At the derived from AMSET without the carriers' screening of phonons (r²SCAN's bands fitted to HSE06's, with spin-orbit coupling), and from the phonons' Boltzmann equation (r²SCAN+rVV10) level, Cd3Se2S (Cc) shows a peak figure of merit with holes at 300 K for the calculated lattice of 0.0315.
According to derived from AMSET without the carriers' screening of phonons (r²SCAN's bands fitted to HSE06's, with spin-orbit coupling), and from the phonons' Boltzmann equation (r²SCAN+rVV10), spinel MgSc2Te4 has a peak figure of merit with holes at 300 K for the calculated lattice of 0.0484.
According to derived from AMSET without the carriers' screening of phonons (r²SCAN's bands fitted to HSE06's, with spin-orbit coupling), and from the phonons' Boltzmann equation (r²SCAN), Ta2Pd3Se8 (Pbam) has a peak figure of merit with holes at 300 K for the calculated lattice of 0.0356.